formula	case	functional	remark	result
low-density a-InGaZnO4 model with ρ = 5.24 g·cm⁻³	In atom (neighbours O at 2.06, 2.11, 2.11, 2.17 and 2.36 Å; nearest metal Zn at 3.01 Å), quenched sample no. 3, free of defects	HSE06 ΔSCF on r2SCAN geometries	not checked against measurements; a learned potential made the glass	core-level In 3d binding-energy shift (relative to its element's mean in the defect-free film) -0.17 eV
bare TiN(100)	reaction [C6H13S]* + Ru(tmm)(CO)3 → [C6H13S]Ru(tmm)(CO)2* + CO (Ru(tmm)(CO)3 = tricarbonyl(trimethylenemethane)ruthenium) at a full inhibitor layer of hexanethiol (bound by HexSH → C6H13S* + ½ H2; 5.6 per nm²), 1.78 nm² cell	optB88-vdW//r2SCAN+rVV10	not checked against measurements; from a constrained structure, not a true saddle	transition-state energy (relative to the separated reactants) 6.47 eV